We ran DFT-PBE on Pb2TiSnO6 (Amm2, No. 38) (+4.5% [001]/[010] shear strain) and found that its mean electron effective mass is 0.43 electron masses.
When CoNi3Si8 (Pmmm) (+3.6% uniaxial strain along [001]) is calculated with DFT-PBEsol, the energy relative to the unstrained cell is 9.579 meV/atom and the uniaxial stress, positive in tension is 6.695 GPa.